Computed values

Crystal & Symmetry & Case & Method & Remark & Result \\
\hline
Zn₃Se₂Te(0 1 0) surface & Cc & 18.4 Å film & DFT (PBEsol) & - & specific surface energy 0.36 J m-2 \\
CsRbZn₂P₂(112̄0) surface & P3̄m1 & 10.2 Å film & r2SCAN+D3(BJ)-ATM & - & specific surface energy 0.51 J m-2 \\
Y₂Rh₂Zn(0 1 0) surface & Immm & 5.8 Å film & DFT (LDA) & doubtful & average DOS within approximately ±0.2 eV of the Fermi level 0.481 states/eV per atom \\
Ta₃Ir₄Al & P4/mmm & - & DFT (r2SCAN) & - & volume per atom 15.3 Å3/atom \\
ScNbO₄ (scandium niobate) & Cmcm & - & DFT (r2SCAN) & - & hole effective mass (harmonic mean over directions) 1.793 m₀; median energy of optical transitions 8.095 eV \\
Nd₂Fe₂O₃Se₂ & I4/mmm & - & PBEsol+SOC & - & average DOS within approximately ±0.2 eV of the Fermi level 1.837 states/eV per atom; highest spin magnetic moment among all atomic sites 3.047 Bohr magnetons; largest magnitude of the atomic orbital moment μ_L 2.234 Bohr magnetons \\
Ti₃Sn & Pm3̄m & point defect Lu_Sn, 1 in 8 & DFT (PBEsol) & - & average DOS within approximately ±0.4 eV of the Fermi level 1.402 states/eV per atom \\
FeCoPBr & Pmm2 & 2D sheet, 1 layer & rev-vdW-DF2 & - & formation energy per atom -0.01 eV per atom \\
KMnSbI₆(112̄0) surface & P312 & 3.8 Å film & DFT (r2SCAN) & doubtful: a label or description may not fit the structure that was computed & ionisation energy 6.24 eV \\
AgCu₃Zn₄ & P4/mmm & point defect Ag_Cu× (site 2 of 3), 32-atom cell & hybrid DFT (HSE06) & - & average DOS within approximately ±0.4 eV of the Fermi level 0.204 states/eV per atom \\
SrMg₅Pd₂(0 1 0) surface & Immm & 4.1 Å film & DFT (r2SCAN) & - & work function Φ 3.09 eV \\
MgLa₂Zn₃ & P4/mmm & - & DFT (PBEsol) & - & bulk modulus 49 GPa \\
InSbSnS & R3m & (11-20) surface, 4.8 Å film & PET-MAD-S 1.6 (machine-learned potential) & - & specific surface energy 0.24 J m-2 \\
HfWSi(1 0 0) surface & Pnma & 13.8 Å film & mBEEF & doubtful: it includes the strain energy of another functional's geometry & specific surface energy 3.15 J m-2 \\
BiSe₂ (bismuth diselenide) & C2/m & 2D sheet, 3 layers & HSE06+D3 & - & theoretical E_g 1.43 eV \\
Hf₂Zr₃Se₁₀ & C2/m & 2D sheet, 2 layers & HSE06+D3 & - & ionisation energy 6.12 eV \\